SrCu$_{6}$Sb$_{4}$ in P$\bar{6}$, no. 174 by r2SCAN -> nearest-neighbour Cu–Cu distance 2.61 Å, shortest Cu–Sb bond length 2.67 Å, shortest Sr–Sb bond length 3.30 Å
C10H16Ga2 in P21/c by r2SCAN+rVV10 shifted to the HSE06 gap -> long-wavelength index of refraction 1.79, high-frequency dielectric constant 3.19, refractive index at a wavelength of 589 nm 1.83, long-wavelength Δn 0.133, optical anisotropy Δn (589 nm) 0.151, Abbe number V$_{d}$ 26